Calculated properties

formula, symmetry, system, method, result
WMo2, P-3m1, "biaxial ε_∥ = +1%, (0001) plane", PET-MAD-S 1.6 (machine-learned potential), volume per atom 16.1 Å^3/atom
GeSi2N4, Pm, +1.5% biaxial strain in the (001) plane, DFT-PBEsol, CBM effective mass 0.40 m₀